{"compound": "clean Cu(111) surface", "system": "tricarbonyl(trimethylenemethane)ruthenium adsorbed on a full inhibitor layer of methanethiol (bound by MeSH → CH3S* + ½ H2; 6.1 per nm²), less one molecule per cell,, 1.48 nm² surface unit cell", "method": "r2SCAN+rVV10", "shortest distance from the molecule's H to an inhibitor's C [Å]": 2.67, "height of the precursor's Ru above the undisturbed layer's top heavy atom [Å]": 2.4, "net Bader charge of the adsorbed molecule [e]": -0.03}